Computed values

According to rev-vdW-DF2, subsurface interstitial H under the ferromagnetic Ni(100) surface (1.8 H atoms/nm², most stable site 2.15 to 4.3 Å deep) (remark: this method missed its lab check on pure metals) has an energy relative to adsorbed H of 0.59 eV.

According to r2SCAN+rVV10 on rescaled rev-vdW-DF2 geometries, H at a subsurface interstitial site of Rh(100) (least strongly bound atom of the H adlayer (15.5 nm⁻², 9 per cell), lowest-energy site at a depth of 2.15 to 4.3 Å, other adatoms remaining on the surface) (remark: the same calculation in rev-vdW-DF2 missed its lab check on pure metals) has an energy relative to adsorbed H of 0.59 eV.

At the BEEF-vdW on rescaled rev-vdW-DF2 geometries level, subsurface H_i in Mo3Si(110) (Si termination) (H adlayer at 10.3 at./nm² (7 at./cell), most weakly held atom buried at its energetically preferred site no more than 2.15 Å down, rest of the layer still on the surface) (remark: the same calculation in rev-vdW-DF2 missed its lab check on pure metals) shows an energy relative to adsorbed H of 0.68 eV.

According to rev-vdW-DF2, H at a subsurface interstitial site of Mo(100) (H adlayer at 15.1 at./nm² (12 at./cell), most weakly held atom buried at its energetically preferred site no more than 2.15 Å down, rest of the layer still on the surface) (remark: this method missed its lab check on pure metals) has an energy relative to adsorbed H of 1.00 eV.

At the BEEF-vdW on rescaled rev-vdW-DF2 geometries level, subsurface H interstitial in TiN(100) (least strongly bound atom of the H adlayer (9.8 nm⁻², 7 per cell), lowest-energy site at a depth of 2.15 to 4.3 Å, other adatoms remaining on the surface) (remark: the same calculation in rev-vdW-DF2 missed its lab check on pure metals; reference state: metastable, as a structure with two adatoms bonded lies lower) shows an energy relative to adsorbed H of 1.95 eV.